DFT results

r2SCAN on HSE06 geometries run on monoclinic hafnia [P2_1/c], Y at the Hf position adjacent to F at the O position (YHf–FO), charge -1, spin 1/2, on the O site with 3 Hf at a mean 2.08 Å, about C1 symmetry, nucleus: O with 4 Hf at 2.12 to 2.29 Å, 2.12 Å from the atom with the most spin (remark: in a test radical the isotropic part was over 25% off the all-electron value) finished: isotropic ¹⁷O HFCC = -9.72 MHz, anisotropic part b of the ¹⁷O hyperfine interaction (A∥ = a_iso + 2b) = -6.99 MHz
HSE06 run on hexagonal gallium(III) nitride, N interstitial adjacent to P at the N position (N_i–P_N), charge 0, spin 1/2, about Cs symmetry, nucleus: N with 4 Ga at 1.91 to 1.96 Å, 3.03 Å from the atom with the most spin, mean of 2 alike finished: N_p↑ − N_p↓ in the atom's PAW sphere = 0.015 electrons
HISS + transition-state theory with a kT/h prefactor run on V_O near the SiO2/relaxed Si0.25Ge0.75(001) interface, 0.1 Å into the Si0.25Ge0.75 from interface 1, total charge +1, reaction: Si-H-Si → Si-Si + H on a nearby anion (remark: one path at one site in one model; not checked against measurements) finished: lg(k_f/s⁻¹), ZPE-corrected, at 125 °C = -13.5, lg(k_f/s⁻¹), ZPE-corrected, at 400 °C = -2.5
r2SCAN + harmonic transition-state theory run on a Si dangling bond (backed by one Ge, one O and one Si) near the interface of SiO2 on Si0.5Ge0.5(001) strained to Si, 0.7 Å into the Si0.5Ge0.5 from interface 2, total charge 0, reaction: Si-H + H2O → Si-OH + H2 (remark: one path at one site in one model; an end point may not be fully relaxed; only H's modes are counted; no tunnelling; not checked against measurements) finished: forward-rate isotope ratio, H over D, at T = 125 °C = 4.1, forward-rate isotope ratio, H over D, at T = 400 °C = 2.6, deuterium kinetic isotope effect (k_H/k_D) for the backward reaction at 125 °C = 1.9, deuterium kinetic isotope effect (k_H/k_D) for the backward reaction at 400 °C = 1.9
r2SCAN+rVV10 run on (2×1) reconstruction of clean Si(001), gain peak (mostly the antisymmetric stretch of H bonded to Ge and Si) in the infrared difference spectrum (after less before, reacting groups only, field normal to the surface, 20 cm-1 line width) of the step Ge2H6(g) → Ge2H5* + H* (at the two atoms of one dimer (bare Ge and bare Ge)), 2.4 nm² per periodic cell (remark: not checked against measurements; the product may have lower forms) finished: IR intensity gain per cell, expressed as a single line of equal peak height = 140 km/mol
rev-vdW-DF2 run on pristine Ti(0001), ordered monolayer of the phosphonic acid C8H19O3P (R-PO(OH)2 → RPO3H* + ½ H2, R = octyl), 4.49 molecules per square nanometre, with 1 in the computational cell (remark: this kind of calculation missed its lab check; r2SCAN+rVV10's magnetism here may be an artefact; such changes were mostly too negative; without spin, though the layer may be magnetic) finished: Φ_coated − Φ_uncoated = -2.15 eV
HSE06 run on wurtzite aluminum nitride [P6_3mc], Si at the Al position adjacent to Ca at the Al position (SiAl–CaAl), charge +1, spin 1/2, about C1 symmetry, nucleus: Si with 4 N at 1.72 to 1.79 Å, part of the defect, 5.26 Å from the atom with the most spin (remark: the isotropic part lacks core polarization) finished: A_iso(²⁹Si) = 0.01 MHz, anisotropic ²⁹Si hyperfine constant b (A∥ = a + 2b) = -0.11 MHz
PBEsol run on (101)-oriented alpha-cristobalite SiO2 with 4.9 Q3 Si-OH surface sites per nm², band of the Si-O stretch of O bonded to La and Si (the lower in wavenumber of 2 such; one mode per cell) at the reacting site after the step La-O-H* + Hf(NMe2)4 → La-O-Hf(NMe2)3* + HNMe2 (earlier: LaCp3 binds at O-H and loses Cp as CpH, then H2O replaces the grafted group's Cp with OH, releasing CpH (twice)), 1.6 nm² per periodic cell (remark: not checked against measurements; another conformer than in r2SCAN+rVV10; other bonds also changed, which the equation doesn't show; the product may have lower forms) finished: infrared intensity per cell for polarization perpendicular to the surface = 2.1 km/mol
harmonic transition-state theory on r2SCAN+rVV10//rev-vdW-DF2 run on the reaction O3* → O2* + O* on Ir(111) precovered with 7.8 CO per nm², 1.03 nm² cell (remark: the same calculation in rev-vdW-DF2 missed its lab check on clean surfaces' barriers; the layer rearranges into a higher form than its reference, and a lower one may exist; no saddle, as the path falls straight to the products) finished: log10 of the reverse reaction rate per site in s⁻¹ at unit coverages and 300 °C = -5.1, log₁₀ of the reaction probability per gas-surface collision at 300 °C, without blocking by the layer = 0.0
r2SCAN run on amorphous oxide of Ga and Zn in the atomic ratio 1:2, O atom (bonded to 1 Ga and 3 Zn at 1.91 to 2.06 Å), pristine, quenched model 6 (remark: such values missed their lab check; a learned potential made the glass; the sign means little, as η is near 1) finished: ¹⁷O quadrupolar coupling constant C_Q = 1.61 MHz, η_Q = 0.97
RPBE at r2SCAN's lattice run on cubic gallium(III) phosphide, Ga vacancy adjacent to Si at the Ga position (VGa–SiGa), charge 0, Cs symmetry, local vibrational mode: the 3rd highest of 4 (remark: the ground state's spin is unsure) finished: vibrational wavenumber in the harmonic approximation using a cell with 64 sites and a single k point = 436 cm-1
LAK on r2SCAN geometries run on amorphous oxide of Ga and Zn in the atomic ratio 5:1, O atom (bonded to 3 Ga; 3.77 Å from the defect) at interstitial H (charge +1; as a hydroxyl; nearest metals Ga at 2.3 Å, Zn at 2.3 Å, Ga at 2.6 Å, Ga at 2.7 Å and Ga at 2.8 Å) (remark: such values missed their lab check; a learned potential made the glass; includes a lasting rearrangement of the glass) finished: ¹⁷O quadrupolar coupling constant C_Q = 5.37 MHz
LAK on r2SCAN geometries run on heavily beryllium-doped AlAs (F-43m, 1.4×10²¹ dopant atoms/cm³ on 6.25% of the aluminum sites), without spin-orbit coupling, periodic arrangement of neutral dopant atoms, undoped bulk r2SCAN cell dimensions (remark: the same calculation in HSE06 missed its lab check) finished: calculated change in E_g with doping (host-like valence edge to host-like conduction edge) = -0.027 eV
r2SCAN run on amorphous oxide of In and Ga in the atomic ratio 2:1, Ga atom (bonded to 4 O; 3.22 Å from the defect) at an O vacancy with one H 4.4 Å away (charge +1; as H on metal; the missing O was bonded to 1 In and 2 Ga; the metals nearest to the vacant site are Ga at 2.1 Å, Ga at 2.5 Å, In at 2.7 Å, In at 3.1 Å and Ga at 3.2 Å) (remark: such values missed their lab check; a learned potential made the glass; the sign means little, as η is near 1) finished: quadrupole interaction constant C_Q of the ⁷¹Ga nucleus = 15.1 MHz, η_Q = 0.99
ωB97X-D3(BJ) run on the transition state of the gas-phase silylation Ti(CH3CH(CH3)O)4 + SiH4 → Ti(CH3CH(CH3)O)3(SiH3) + CH3CH(CH3)OH, singlet path finished: length of the Ti-O bond being cleaved = 2.01 Å, MBO of the breaking Ti–O bond = 0.52, length of the H-Si bond being cleaved = 1.94 Å, MBO of the breaking H–Si bond = 0.39, incipient Ti–Si bond distance = 3.01 Å, Mayer bond order of the incipient Ti···Si bond = 0.39
ωB97M-V//ωB97X-D3(BJ) run on the gas-phase ion-pair formation e⁻ + GeH2(NMe2)2 → GeH2(NMe2)⁻ + NMe2⁺ (rearranged) + e⁻ (remark: not checked against measurements) finished: thermochemical threshold E_th(0 K) = 7.17 eV
DD-RSH-CAM run on Mg3CdTe4 [P-43m], Pb on Mg's site, an ordered alloy finished: spectral width of the emission at T = 300 K (e⁻ capture, initial q = +1) = 0.29 eV
r2SCAN+rVV10 run on ZnO(10-10)-supported Nb_5 (clean surface, wurtzite phase) (remark: this method missed its lab check; reactions weren't searched for, so a lower one may exist) finished: energy of the configuration with broken surface bonds relative to the lowest-energy intact one = -4.35 eV
rev-vdW-DF2 run on adsorbate-free MgO(100), ordered monolayer of the carboxylic acid C5H10O2 (R-COOH → RCOO* + H*, R = butyl, H* on a surface anion), 3.79 molecules per square nanometre, with 1 in the computational cell (remark: not checked against measurements) finished: energy of reaction per attached molecule starting from the unfunctionalised substrate and the gas (negative if downhill) = -1.63 eV, energy change per unit area on reaction of the gas with the uncoated surface (negative if energy is released) = -6.2 eV/nm²
r2SCAN run on a-In–Ga–Zn–O with cation ratio In:Ga:Zn = 1:2:1, Zn atom (bonded to 4 O; 3.88 Å from the defect) at an O vacancy (charge 0; the missing O was bonded to 2 Ga and 2 Zn; nearest metals Ga at 1.3 Å, Zn at 1.8 Å, Zn at 2.0 Å, Ga at 2.4 Å and Ga at 3.2 Å) (remark: such values missed their lab check; a learned potential made the glass; includes a lasting rearrangement of the glass) finished: nuclear quadrupole coupling constant C_Q of ⁶⁷Zn = 38.2 MHz, η_Q = 0.23
r2SCAN+rVV10 run on rutile TiO2 with 1 Ti replaced by V and 1 O by N in a supercell of 16 formula units, space group Cm, lowest-energy configuration sampled, fully relaxed at zero pressure, a ≤ b in the parent rutile frame (remark: not checked against measurements; undoped rutile TiO2 comes out much too soft; includes local shifts around the defects) finished: average polar displacement of Ti along a = 0.007 Å, b component of the average Ti polar displacement = 0.007 Å, mean polar off-centring of titanium along the c axis = 0.039 Å
HSE06 run on interstitial H near the interface of Al2O3 on In-terminated InP(001), 9.1 Å into the InP from interface 1, the upper cation-terminated (001) face of InP against Al2O3, bonded to 1 P at charge +1, bonded to 1 In at charge -1 (remark: one site in one model; a metastable level; its depth differs with its charge; this method missed its lab check) finished: (0/-1) charge transition level above the VBM of InP = 0.99 eV, conduction band minimum of InP minus the (0/-1) charge transition level = 0.33 eV, E(0/-1) − E_V, with E_V of amorphous Al2O3 = 2.79 eV, thermodynamic transition level (0/-1), energy below the conduction band minimum of amorphous Al2O3 = 2.65 eV
r2SCAN run on amorphous In-Zn oxide (In:Zn = 1:2), O atom (bonded to 1 In and 3 Zn at 1.98 to 2.18 Å), defect-free, quenched sample 3 (remark: such values missed their lab check; a learned potential made the glass) finished: ¹⁷O quadrupolar coupling constant C_Q = -2.16 MHz, η_Q = 0.59
r2SCAN+rVV10 run on single W adatom on the Nb(100) surface finished: nearest-neighbor Nb distance at the lowest-energy site = 2.55 Å, perpendicular height over the clean surface's highest atom, in the most favorable site = 1.50 Å, Bader charge at the most stable site = -0.85 e, unsigned Hirshfeld spin moment of the adatom in its ground-state adsorption site = 0.00 μB